r²SCAN predicts that Be on In's site next to S on P's site in zinc-blende InP (F-43m) (charge 0, C3v symmetry, local vibrational mode: the 6th highest of 6, mostly of atoms other than the defect's Be, in a phonon gap) (remark: its lab check passed, but had no case like this) has an isotope shift of the harmonic wavenumber (³⁴S in place of ³²S at an S 2.41 Å from the defect's Be) of -4.2 cm-1. PBEsol on HSE06 geometries gives interstitial Ni in α-Al2O3 (R-3c) (charge +1, spin 1/2, about Ci symmetry, nucleus: Al with 6 O at 1.83 to 2.03 Å, 2.81 Å from the atom with the most spin, mean of 2 alike) a quadrupole coupling eQVzz/h of ²⁷Al of 1.90 MHz and a net spin on the atom (in its Voronoi cell) of -0.001 electrons. transition-state theory with Eckart tunneling on ωB97M-V//ωB97X-D3(BJ) gives the gas-phase oxidative addition of H2S to Pt(CH3)2 to form PtH(CH3)2(SH) (remark: this method missed its lab check on rates; overstated, as the saddle lies below the reactants; may be far slower at low pressure) a log10 of the reaction probability per collision (100 °C, high-pressure limit) of -0.1, a log10 of the reaction probability per collision (200 °C, high-pressure limit) of -0.6, a log10 of the reaction probability per collision (300 °C, high-pressure limit) of -1.2 and a log10 of the reaction probability per collision (400 °C, high-pressure limit) of -1.5. TASK gives an O vacancy with 2 N in place of 2 O beside it near the interface of amorphous Al2O3 on β-Ga2O3(-201) (at a depth of 1.1 Å inside the β-Ga2O3, measured from interface 1) (remark: one site in one model; a metastable level in HSE06; the same calculation in HSE06 missed its lab check) a transition level above valence band of β-Ga2O3 (0/-1) of 2.59 eV and a transition level above valence band of β-Ga2O3 (-1/-2) of 2.44 eV. HSE06 ΔSCF on r2SCAN geometries gives a vacancy of O next to interstitial H in cubic Sc2O3 (Ia-3) (charge -1, atom: Sc with 1 H at 2.01 Å and 5 O at 2.08 to 2.23 Å, 2.0 Å from the defect) (remark: such values missed their lab check, which had only other elements) a core-level Sc 2p binding-energy shift (relative to the same site in the perfect crystal) of -2.19 eV and a core-level Sc 2p binding-energy shift (relative to the mean over Sc's sites in the perfect crystal) of -2.22 eV. r²SCAN gives an O atom (bonded to 2 In and 1 Ga; 2.68 Å from the defect) at interstitial H (charge -1; as H on metal; nearest metals Ga at 1.5 Å, Ga at 1.7 Å, Ga at 2.9 Å, In at 3.0 Å and In at 3.3 Å) in amorphous In-Ga-O with In:Ga = 1:1 (remark: not checked against measurements; a learned potential made the glass; usually not the lowest form at this charge; without the cell's charged background, about 0.2 eV higher per unit of positive charge; with the core hole its sign may differ) an initial-state O 1s binding-energy shift (relative to its element's mean in the defect-free film) of -0.84 eV and an initial-state O 1s binding-energy shift (relative to the same atom without the defect) of 0.01 eV. r2SCAN+rVV10 gives the reaction Al-N + NH3 → Al-NH2 + H-N of one molecule with one Al-N bond in amorphous Al3O3N (at one 2.04 Å bond picked for a low transition state, with the attacked Al bonded to 1 O and 3 N, and the leaving N to 4 Al at angles of 107°, 110° and 112° to the bond) (remark: this method missed its lab check on reaction energies; a learned potential made the glass; other bonds change too; the search is unsure in glasses with a metal) a reaction energy (from the free gas and the empty glass, negative if favourable) of 0.09 eV. HSE06 on r2SCAN+rVV10 geometries predicts that Zn/Si co-substituted AlN in the layered hexagonal phase, kept flat, with cation-site fractions of 16.7% and 16.7%, respectively (epitaxial constraint: wurtzite-phase (0001), biaxial strain +3%, single quasirandom configuration, Al32Zn8Si8N48) (remark: not checked against measurements) has a highest filled level relative to the wurtzite film's (aligned at the anions) of 0.83 eV and a lowest empty level relative to the wurtzite film's (aligned at the anions) of 0.73 eV. RPBE//rev-vdW-DF2 predicts that CH3CHOH adsorbed on Ru(0001) precovered with 2.9 CH2CHCH2 per nm² (1.02 nm² cell) (remark: the same calculation in rev-vdW-DF2 missed its lab check on clean surfaces) has a formation energy (against CH4(g), H2O(g) and H2(g)) of 2.97 eV and a change in adsorption energy from the clean surface (positive if weaker) of 0.50 eV. r²SCAN gives an O atom (bonded to 1 In, 1 Ga and 2 Zn; 3.56 Å from the defect) at interstitial H (charge +1; as a hydroxyl; nearest metals Ga at 2.4 Å, Ga at 2.5 Å, Zn at 2.8 Å, In at 3.4 Å and Zn at 3.5 Å) in amorphous In-Ga-Zn oxide (In:Ga:Zn = 1:3:6) (remark: such values missed their lab check; a learned potential made the glass; the sign means little, as η is near 1) a quadrupole coupling C_Q of ¹⁷O of 3.18 MHz and a field-gradient asymmetry η of 0.98. r2SCAN+rVV10 gives a gallium adatom on tantalum (110) (remark: this method missed its lab check on barriers) a hopping diffusion barrier in the easiest direction of 0.406 eV. r²SCAN predicts that the Si–In complex (Si_Ga–In_Ga) in beta-Ga2O3 (charge +1, at a 6-fold site of Ga and a 4-fold site of Ga, C1 symmetry, atom: the defect's Si, with 4 O as neighbours) has an on-site force constant (stiffest axis, with all other atoms held) of 44.7 eV/Å², an on-site force constant (middle axis, with all other atoms held) of 43.2 eV/Å² and an on-site force constant (softest axis, with all other atoms held) of 37.0 eV/Å². r²SCAN predicts that a Ga atom (bonded to 4 O; 3.63 Å from the defect) at an O vacancy (charge +2; the missing O was bonded to 1 Ga and 2 Zn; nearest metals Ga at 2.3 Å, Zn at 2.4 Å, Zn at 2.9 Å, Ga at 2.9 Å and Ga at 3.1 Å) in amorphous Ga-Zn-O with Ga:Zn = 1:1 (remark: not checked against measurements; a learned potential made the glass; without the cell's charged background, about 0.2 eV higher per unit of positive charge; with the core hole its sign may differ) has an initial-state Ga 1s binding-energy shift (relative to its element's mean in the defect-free film) of 0.28 eV and an initial-state Ga 1s binding-energy shift (relative to the same atom without the defect) of 0.06 eV. rev-vdW-DF2//r2SCAN+rVV10 predicts that pyridine adsorbed on GaAs(110), with one OH on each top Ga and one H on each top As (molecular adsorption, coverage 0.74 nm⁻²) (remark: not checked against measurements; the surface is metastable, as it has a lower form) has an adsorption energy (negative if bound) of -0.66 eV. LDA gives α-In2Se3-type Al2SeTe2 QL, atomic order Te-Al-Se-Al-Te (bottom first) (in a form that is polar, but stacked as AbBaC, on the polar form's lattice) (remark: not checked against measurements; the gap closes away from the polar form, so it's sensitive to the k-mesh) an energy relative to the polar form of 18.88 meV per 5-atom cell. HSE06 gives a regular As-As bond with added NH near the interface of Al2O3 on As-terminated In0.5Ga0.5As(001) (1.2 Å into the In0.5Ga0.5As from interface 1, the upper As-terminated (001) face of In0.5Ga0.5As against Al2O3) (remark: one site in one model) a net spin moment (charge state 0) of 0.00 μB. RPBE on rescaled r2SCAN geometries predicts that one additional S atom incorporated in an amorphous Ti35Si22N43 matrix (one supercell, saddle-point configuration of the least-barrier path connecting periodic images, distances to N 1.95 Å and to Ti 2.35, 2.46, 2.48, 2.50, 2.93 Å, classical (no ZPE)) (remark: not checked against measurements; the glass itself settled at a site, which makes this unsure; the glass itself settled at a saddle, which makes this unsure; a most stable site has a host atom moved to another place, and a lower one may have been missed; for H in metallic glasses such barriers are mostly above the measured ones; a learned potential made the glass) has an activation energy of diffusion of 2.76 eV. DD-r2SCAN gives the Ni–Bi complex (Ni_i–Bi_Si) in Si-I (total magnetic moment 0 μB for q = +1 and 1 μB for q = 0) (remark: the pair isn't bound at some charges; such values missed their lab check) a relaxation energy (charge +1, from the geometry of charge 0) of 0.03 eV, a Huang Rhys factor (charge +1, from the geometry of charge 0) of 0.98, an effective phonon energy (charge +1, along the +1/0 configuration coordinate) of 26 meV, a relaxation energy (charge 0, from the geometry of charge +1) of 0.02 eV, a Huang Rhys factor (charge 0, from the geometry of charge +1) of 0.92 and an effective phonon energy (charge 0, along the +1/0 configuration coordinate) of 23 meV. r²SCAN gives diffusion of the pair of substitutional Ti and a vacancy on Si sites along the (211) twin boundary in C11b MoSi2 (remark: not checked against measurements) a migration barrier (along [1-20]) of 2.90 eV, a migration barrier (along [21-5]) of 3.29 eV and a migration barrier in the easiest direction minus the bulk's of 1.79 eV. rev-vdW-DF2//r2SCAN+rVV10 predicts that the reaction H(g) + F* → HF(g) (abstraction by a radical) at a surface Ge atom on F-covered Ge(111) (1.25 nm² cell) (remark: r2SCAN+rVV10 missed its lab check on barriers) has an activation barrier (from the adsorbed state) of 0.10 eV, a transition-state energy (relative to the separated reactants) of 0.08 eV, a reverse barrier (from the adsorbed products) of 2.01 eV and an overall barrier (largest rise from any state to a later one, desorption included) of 0.39 eV. RPBE on r2SCAN geometries predicts that solute V atoms in NTa (P-6m2) (rich limits from the elemental reference phases or the onset of spontaneous vacancy formation, neglecting secondary compound phases) (remark: not checked against measurements) has an equilibrium activation energy of diffusion as an interstitial, from its most stable site (Ta-rich) of 11.62 eV and an equilibrium activation energy of diffusion as an interstitial, from its most stable site (N-rich) of 13.51 eV. HSE06 predicts that a N-for-O substitution (N_O) in anatase (O2Ti) (N↑ − N↓ equivalent to 1 μB at q = +6 and 0 μB at q = +5, higher-lying local minimum at q = +5) (remark: it has rearranged away from the named sites; one charge is never the lowest (negative U); an unsure charge correction) has a mass-weighted displacement ΔQ between the charge states (+6/+5) of 3.49 amu^½ Å and a largest displacement of an atom between the charge states (+6/+5) of 0.37 Å. LAK on r2SCAN geometries gives an O atom (bonded to 4 In; 2.88 Å from the defect) at interstitial H (charge -1; as a hydroxyl; nearest metals In at 2.6 Å, In at 2.6 Å, In at 2.7 Å, In at 2.7 Å and In at 3.1 Å) in amorphous In-Ga oxide (In:Ga = 3:1) (remark: such values missed their lab check; a learned potential made the glass; metals trap two of the electrons, and in HSE06 such forms are almost never as stable as charge +1; includes a lasting rearrangement of the glass) a quadrupole coupling C_Q of ¹⁷O of 3.71 MHz. a mean-field microkinetic model on rev-vdW-DF2 (worse than guessing on published processes) predicts that thermal atomic layer deposition of Co on Co(0001) from Co(CH2CHCH2)(CO)3 and CH3CH(CH3)OH, with Co(CH2CHCH2)(CO)3 dosed first (doses: 10 Pa for 2 s then 100 Pa for 10 s, with 5 s purges) (remark: this model missed its lab check; may miss an oxide, with no Hubbard U; the model has no sink for the precursor's carbon, so any that stays limits growth; saturation is unsure, as dense layers rebuild the surface; no growth of Co, with solid C favoured; that may be false, as this functional puts deposition too far uphill) has a net Co growth per cycle (100 °C) of 0.00 atoms/nm², a net Co growth per cycle (200 °C) of 0.00 atoms/nm², a net Co growth per cycle (300 °C) of 0.00 atoms/nm² and a net Co growth per cycle (400 °C) of 0.00 atoms/nm².